With DFT-r2SCAN, we obtain for HfPdAuAl [P4<sub>2</sub>/mmc] (non-spin-polarized) a G of 16.9 GPa and a Young's modulus of 49.1 GPa.
Calculations on a (010)-oriented surface of Pd<sub>2</sub>Pt<sub>2</sub>In [C2/c] with DFT-r2SCAN yield a γ<sub>surf</sub> of 1.3 J/m².
With r2SCAN+rVV10, we obtain for UReO6 [P212121] a maximum magnetic moment on an individual atom of 0.73 μB, a saturation magnetization of 0.00 T and an energetic preference for ferromagnetism over the lowest-lying alternative ordering of -2 meV per magnetic atom.
With r2SCAN+U, we obtain for CrMoO4 [I41md] a net magnetization of 0.7 μ_B/atom.
With DFT-r2SCAN, we obtain for BaAg2Se2 [I41/amd] a G of 11 GPa and a Young's modulus of 30 GPa.
Calculations on ordered In<sub>0.25</sub>Ga<sub>0.75</sub>N [Cm] with DFT-r2SCAN yield a formation energy of -0.5 eV atom⁻¹.
Calculations on a (001)-oriented surface of La<sub>3</sub>Mg<sub>6</sub>Sb<sub>7</sub>O<sub>28</sub> [P-1] with DFT-r2SCAN (remark: may be polar) yield a γ<sub>surf</sub> of 1.5 J/m².
With DFT-r2SCAN, we obtain for LiAlBPN<sub>4</sub> [I-4] a density of 3.29 g/cm^3, a signed distance to the hull of all other phases (positive above) of 136 meV per atom and a cohesion energy of 5.34 eV atom⁻¹.
Calculations on Ru<sub>2</sub>OsO<sub>6</sub> [P4<sub>2</sub>/mnm] with DFT-r2SCAN yield a G of 107 GPa and a Young's modulus of 283 GPa.
Calculations on NbV<sub>2</sub>O<sub>6</sub> [P2<sub>1</sub>] with r2SCAN+U (remark: the magnetic order is undecided) yield a maximum magnetic moment on an individual atom of 1.45 μB, a saturation magnetization of 0.00 T and an energetic preference for ferromagnetism over the lowest-lying alternative ordering of 0.0 meV per magnetic atom.
With DFT-r2SCAN, we obtain for Sr<sub>3</sub>YScAs<sub>4</sub> [P-43n] a formation energy of -1.4 eV atom⁻¹.
With r2SCAN+rVV10, we obtain for Sc<sub>2</sub>TaS<sub>5</sub> [P-1] a maximum magnetic moment on an individual atom of 0.28 μB, a saturation magnetization of 0.00 T, a magnitude of the spin polarisation P at the Fermi energy of 0.00 % and an energetic preference for ferromagnetism over the lowest-lying alternative ordering of -7 meV per magnetic atom.
Calculations on NiPd<sub>5</sub>Hg<sub>4</sub> [P4/mmm] with DFT-r2SCAN yield a volume of 17 Å³/atom.
Calculations on MgZrSnO<sub>4</sub> [Pnma] with r2SCAN+rVV10 yield a formation energy of -2.8 eV atom⁻¹.
Calculations on Li<sub>6</sub>Tc<sub>3</sub>N<sub>6</sub>HF<sub>2</sub> [P6<sub>3</sub>/mcm] with DFT-HSE06 yield a formation energy of -0.9 eV atom⁻¹.
With DFT-r2SCAN, we obtain for Sr<sub>3</sub>Nb<sub>2</sub>CS<sub>4</sub> [P2/m] a formation energy of -1.8 eV atom⁻¹.
With DFT-r2SCAN, we obtain for a (110)-oriented surface of Cu<sub>2</sub>Co<sub>2</sub>Pd<sub>12</sub>S<sub>7</sub> [P-43m] a γ<sub>surf</sub> of 1.1 J/m².
With DFT-HSE06, we obtain for Lu<sub>3</sub>MgZrN<sub>5</sub> [Cm] a computed bandgap of 1.2 eV.
Calculations on Ti<sub>2</sub>TaVN<sub>6</sub> [I4/m] with the learned potential PET-OMATPES, at its own relaxed structure and not DFT's yield a MLIP-relaxed volume of 10.95 Å³/atom, a MLFF-predicted E<sub>form</sub> after MLFF relaxation of -1.219 eV atom⁻¹ and an energy relative to competing phases from a machine-learning potential at its own optimized geometries of 162 meV per atom.
Calculations on MgMo<sub>2</sub>O<sub>5</sub> [Cmcm] with r2SCAN+U yield a formation energy of -2.2 eV atom⁻¹.
With DFT-r2SCAN, we obtain for CoZn<sub>2</sub>In [P-42<sub>1</sub>m] a maximum magnetic moment on an individual atom of 1.18 μB, a saturation magnetization of 0.17 T, a magnitude of the spin polarisation P at the Fermi energy of 100 % and an energetic preference for ferromagnetism over the lowest-lying alternative ordering of 36 meV per magnetic atom.
Calculations on ReBrCl<sub>3</sub> [Pbca] with DFT-HSE06 yield a computed minimum vertical gap between the valence and conduction bands of 2.33 eV.
With r2SCAN+U+rVV10, we obtain for V2WO7 [P63/mmc] a density of 5.68 g/cm^3, a signed distance to the hull of all other phases (positive above) of 206 meV per atom and a Fermi-level density of states of 0.20 per eV per atom. When V2WO7 (monoclinic, C2) is measured, the density is 5.41 g/cm³ (directly measured, not X-ray).
Calculations on BeMnAl2O6 [P21/c] with DFT-HSE06 yield a HSE06 Young's modulus of 385 GPa, a HSE06 shear modulus G of 157 GPa, a bulk modulus calculated with the HSE06 hybrid functional of 237 GPa and a specific stiffness (E/ρ) of 91.4 GPa cm³/g.
With DFT-r2SCAN, we obtain for ScAl<sub>2</sub>N<sub>3</sub> [P3m1] a volume of 11 Å³/atom.
Calculations on Cu<sub>3</sub>Zn<sub>3</sub>In [P3m1] with DFT-r2SCAN yield a net magnetization of 0.0 μ_B/atom.
With r2SCAN+U, we obtain for RbAgFeF<sub>6</sub> [P-42<sub>1</sub>m] a net magnetization of 0.0 μ_B/atom.
With DFT-r2SCAN, we obtain for HoIr<sub>3</sub>B [Pm-3m] a density of 17.04 g/cm^3 and a Fermi-level density of states of 0.46 per eV per atom.
Calculations on NdTi<sub>5</sub>Sb [R3m] with DFT-r2SCAN (remark: 4f moments left out) yield a net magnetization of 0.0 μ_B/atom.
With DFT-r2SCAN, we obtain for Mn<sub>4</sub>BeAlB<sub>4</sub> [Pmmm] a maximum magnetic moment on an individual atom of 2.38 μB, a saturation magnetization of 0.00 T, a magnitude of the spin polarisation P at the Fermi energy of 0.00 % and an energetic preference for ferromagnetism over the lowest-lying alternative ordering of -93 meV per magnetic atom.
Calculations on Cd<sub>2</sub>AsSe<sub>4</sub>F [P1] with r2SCAN+rVV10 yield a density of 4.98 g/cm^3, a signed distance to the hull of all other phases (positive above) of 52 meV per atom and a cohesion energy of 2.91 eV atom⁻¹.
Calculations on Bi<sub>2</sub>B<sub>9</sub>SeS<sub>8</sub> [P-3m1] with r2SCAN+rVV10 yield a density of 4.07 g/cm^3, a signed distance to the hull of all other phases (positive above) of 59 meV per atom and a cohesion energy of 4.84 eV atom⁻¹.